Calculated properties

crystal  symmetry  case  method  result
KNaTl2I4  P2/m  under uniaxial strain of +3% in the [100] direction  DFT-LDA  strain energy per atom 1.362 meV atom⁻¹; uniaxial stress (+ tensile, − compressive) 0.403 GPa
Mn2CoAl  F-43m  under biaxial strain of +3% in the (110) plane, other dimensions fixed  PET-OMat-S+D3(BJ) (machine-learned potential)  strain energy per atom 27.37 meV atom⁻¹; average in-plane normal stress (+ tensile, − compressive) 10.52 GPa
Mg2ZnN2  I4/mmm  -3.6% biaxial strain in the (100) plane, other dimensions held  SevenNet-l3i5+D3(BJ) (machine-learned potential)  strain energy per atom 34.05 meV atom⁻¹; average in-plane normal stress (+ tensile, − compressive) -13.94 GPa
TiTeSe2S2  P-1  +3.6% biaxial strain parallel to (100)  optPBE-vdW  strain energy per atom 11.79 meV atom⁻¹; average in-plane normal stress (+ tensile, − compressive) 2.043 GPa
2-MnP4  P-1  -1% biaxial strain in the (010) plane  DFT-LDA  strain energy per atom 3.861 meV atom⁻¹; average in-plane normal stress (+ tensile, − compressive) -4.534 GPa
Mg2Al2S2Se3  P-3m1  uniaxially strained by -4.5% along [1-100], zero transverse strain  rVV10  strain energy per atom 15.04 meV atom⁻¹; uniaxial stress (+ tensile, − compressive) -4.802 GPa
Cs2TlVSe4  I-42m  under uniaxial strain of -1.5% in the [110] direction  r2SCAN meta-GGA  strain energy per atom 0.071 meV atom⁻¹; uniaxial stress (+ tensile, − compressive) -0.043 GPa
LiVF6  C2/m  -2.4% uniaxial strain along [001]  r2SCAN meta-GGA  strain energy per atom 0.704 meV atom⁻¹; uniaxial stress (+ tensile, − compressive) -0.761 GPa